Computed values

Crystal & Symmetry & Case & Method & Remark & Maximum PF/τ at 300 K [×10¹⁰ W/(m K² s)] & Maximum PF/τ at 600 K [×10¹⁰ W/(m K² s)] & Maximum PF/τ at 900 K [×10¹⁰ W/(m K² s)] \\
\hline
lanthanum dimolybdate & P1 & electrons & r²SCAN+SOC & The electrons are so heavy that they may hop rather than move in bands, which the calculation assumes & 1.7 & 1.5 & 1.8 \\
Ba3SnO & Imma & electrons & r²SCAN+SOC & The undoped crystal's own electrons and holes change the coefficient by 10 μV/K or more up to 10¹⁹ per cm³ at 300 K, up to 10²⁰ at 600 K and up to 10²⁰ at 900 K, and the second set's often at heavier doping and lower temperature too. Those values, of which some even have their sign reversed, hang on the gap, and on giving electrons and holes the same relaxation time. r2SCAN usually makes a gap too narrow. HSE06 gives these bands a gap of 0.02 eV & 6.5 & 24 & 47 \\
AgCuIn2Se4 & I-4 & electrons & r²SCAN+SOC & The undoped crystal's own electrons and holes change the coefficient by 10 μV/K or more up to 10¹⁸ per cm³ at 600 K and up to 10¹⁹ at 900 K, and the second set's often at heavier doping and lower temperature too. Those values hang on the gap, and on giving electrons and holes the same relaxation time. r2SCAN usually makes a gap too narrow. HSE06 gives these bands a gap of 0.77 eV & 0.62 & 2.1 & 4.4 \\
In5GaF8 & I-4 & electrons & HSE06+SOC & - & 11 & 25 & 30 \\